Simulation summary

bixbyite In2O3 exposing an adsorbate-free (111) plane, surface In atom (bonded to 5 O, and to F of the adsorbate; 0.8 Å below the adsorbate-free surface's top heavy atom; one of 2 alike) beside reacted HF (split into F (on In) and H (on O)), 0.56 nm⁻² coverage by r2SCAN+rVV10 (remark: other products may be lower) → shortest bond length In-O 2.11 Å, longest bond length In-O 2.30 Å, bond length In-F (to the adsorbate) 2.22 Å